Computed values

formula & space group & case & method & remark & result & experimental value \\
\hline
MgZrSb & - & slab model of the (001) surface, slab thickness of about 7 Å, indexed in the ordered cell, Mg atoms nearest the surface replaced with Lu & HSE & - & workfunction 2.79 eV & - \\
Sc2Pd2Pb & P4/mbm & neutral Pb vacancy, 30-atom cell, from the pure elements & r²SCAN & - & formation enthalpy 2.15 eV & - \\
Pd3S & Cmcm & Br(S) defect, on 1 of 8 sublattice sites & HISS & - & near-Fermi-level density of states (DOS, window half-width ≈ 0.4 eV) 0.291 states/eV per atom & - \\
MoPtNi2 & I-4m2 & (1 0 0) face, 5.4 Å thick layer & GGA-PBEsol & - & near-Fermi-level density of states (DOS, window half-width ≈ 0.2 eV) 1.179 states/eV per atom & - \\
HgGaTeI & P3m1 & - & HSEsol & - & calculated Eg^dir 1.464 eV; hole conductivity effective mass (directional harmonic mean) 0.346 m_e & - \\
BaRhPdSb2 & - & (100) film, about 9 Å thick (on the ordered crystal's own axes), with Ir for the outermost Rh & HSE & - & workfunction 3.93 eV & - \\
Mg2SiO4 & Fd-3m & Lu(Mg) defect, on 1 of 8 sublattice sites & r²SCAN+D3(BJ) & doubtful: differences from other cells or methods may come from unequal k-meshes, smearings or other settings & highest spin magnetic moment among all atomic sites 0.192 μB & - \\
Fe6Ga2Al & C2/m & (100) surface, 3.9 Å film & GGA-PBEsol & - & calculated band gap 0.00 eV & - \\
MgCd3S3Se & P3m1 & (11-20) face, 4.1 Å thick layer & GGA-PBEsol & - & E_surf 0.36 J/m^2 & - \\
NbPd & C2/m & (1 0 0) face, 9.1 Å thick layer & LDA & - & near-Fermi-level density of states (DOS, window half-width ≈ 0.2 eV) 1.001 states/eV per atom & - \\
MnCo2Sn & P4/mmm & - & mBEEF & - & near-Fermi-level density of states (DOS, window half-width ≈ 0.4 eV) 0.650 states/eV per atom; spin polarization near the Fermi level -6.86 %; highest spin magnetic moment among all atomic sites 3.559 μB & MnCo2Sn (L2_1, Fm-3m): ordered moment = 3.6 μB (for Mn) \\
pyrite-type SiN2 & - & (0 0 1) face, 6.7 Å thick layer & HSE & - & optical absorption of the free-standing film at λ = 589 nm 0.000 %; optical absorption of the free-standing film at λ = 193 nm 3.411 % & - \\
pseudobrookite-type FeTi2O5 & - & - & HISS & - & highest spin magnetic moment among all atomic sites 3.558 μB & - \\
quadruple perovskite CaCu3Mn4O12 & - & Fe(Mn) defect, doped with 25% iron & HSE & doubtful: the moment doesn't fit the electron count, so bands are partly filled on this k-mesh & calculated largest energy gap near the Fermi level 1.053 eV; calculated energy of the lowest unoccupied state relative to the highest occupied state 0.000 eV; net spin magnetic moment per cell 10.75 μB; highest spin magnetic moment among all atomic sites 3.906 μB & - \\
Fe8Co2Si & C2/m & (1 0 0) face, 6.9 Å thick layer & HISS & - & calculated band gap 0.00 eV & - \\
In5Ga2P3As4 & Cm & V(As)⁰ defect (site 2 of 4), supercell size: 42 atoms, reference: pure elements & TM & doubtful: it includes the strain energy of another functional's geometry & formation enthalpy 2.20 eV & - \\